Calculated properties

crystal & symmetry & theory & plasma frequency [eV] & rms Fermi velocity [×10⁵ m/s] & resistivity times mean free path [×10⁻¹⁶ Ω m²] & lowest plasma frequency [eV] & highest plasma frequency [eV] & resistivity times mean free path along best axis [×10⁻¹⁶ Ω m²] \\
\hline
Ga₂AuTi & No. 123 & DFT (r2SCAN) & 4.88 & 5.56 & 12.6 & 4.72 & 5.18 & 10.8 \\